Calculated properties

Formula, Space group, Case, Theory, Remark, Result
Mg12LuMn4Al12, I-42m, -, GGA-PBE, -, V/N 19 Å³ per atom
AlCu, P3m1, -, GGA-PBE, -, electronic DOS in a window of about ±0.2 eV centered on the Fermi energy 0.293 states/eV per atom
AlNaSi, P4/nmm, "biaxial ε∥ = +0.75%, (001) plane", GGA-PBEsol, -, lattice strain Δd/d0 of the (001) planes -0.436 %
Pt8GeSi7, Pm, "biaxial ε∥ = -2.25%, (010) plane", r²SCAN, -, V/N 15 Å³ per atom
WTiBi2O8, C2, -, GGA-PBE, -, harmonic mean of the directional hole effective masses 0.731 m_0
InBN2, R3m, -, HSE03, -, calculated bandgap 1.7 eV
Zr3HfSe8, I-42m, -, rev-vdW-DF2, -, calculated lowest direct bandgap 0.726 eV
AlSc7N8, C2/m, -, r²SCAN, -, conduction-band effective mass 0.28 m_0
KLaRu2O6, I-42m, +0.75% biaxial strain in the (001) plane, LAK, -, calculated bandgap 0.0 eV
Pb2KPCl2, P-6m2, -, PBE+D3(BJ), -, harmonic mean of the directional hole effective masses 0.627 m_0; arithmetic mean of the Voigt and Reuss shear moduli 15.20 GPa; VRH Young's modulus 39.70 GPa; stiffness matrix element C11 47.48 GPa; stiffness matrix element C12 27.40 GPa
BeHg2MgS4, P3m1, -, GLLB-SC, -, harmonic mean of the directional hole effective masses 0.501 m_0
GaSc2N3, P-6m2, "33% unlike-species pairs, P3m1 ordering", GGA-PBEsol, -, density 4.486 g/cc; average nearest-neighbor distance 2.078 Å; cell parameter a 3.599 Å; length of lattice vector c 13.31 Å
Ga2SiO5, Pnnm, -0.5% biaxial strain in the (010) plane, GGA-PBE, doubtful, harmonic mean of the directional hole effective masses 4.428 m_0
AgSrAs, P63/mmc, [1-100] axis strained uniaxially by +2.4%, r²SCAN, without LO-TO splitting, maximum zone-center phonon frequency (no LO-TO splitting) 170 cm^-1
Ni20B6Sn3, Fm-3m, -, r²SCAN, -, maximum local spin moment 0.054 Bohr magnetons
Mg2Cd3Hg3S8, P222, -, PET-OMAD-S+D3(BJ) (machine-learned potential), -, bulk modulus K 63 GPa
Ru2LaGe2, I4/mmm, -, MS2, -, electronic DOS in a window of about ±0.2 eV centered on the Fermi energy 0.448 states/eV per atom
4H-tin disulfide, P63mc, -, PBE+D3(BJ)+SOC, doubtful: it includes the strain energy of another functional's geometry, relative energy vs. the Fd-3m polymorph -4.21 meV/atom
Sn2Co3Ag3, P4mm, -, AM05, -, calculated bandgap 0.0 eV
InTe, P63/mmc, -, PBE+D3(BJ), -, relative energy vs. the C2/m polymorph 5.41 meV/atom
MoW2Ta2, I4mm, "biaxially strained by +3% in the (001) plane, cell otherwise fixed", GGA-PBE, -, "strain energy 50.92 meV/atom; average in-plane normal stress (+ tensile, − compressive) 15.30 GPa"
Nb3Ta3Ge2, R32, -, PET-OMAD-S (machine-learned potential), -, min. optical phonon freq. at Γ (imag. as negative) 83.79 cm^-1
Mo2WNb, Pm, "biaxial ε∥ = -3%, (001) plane", GGA-PBEsol, -, electronic DOS in a window of about ±0.2 eV centered on the Fermi energy 0.460 states/eV per atom
SbBNAs, R3m, -, LDA, doubtful, electronic DOS in a window of about ±0.2 eV centered on the Fermi energy 0.277 states/eV per atom; avg. Fermi velocity vF 10.16 10⁵ m/s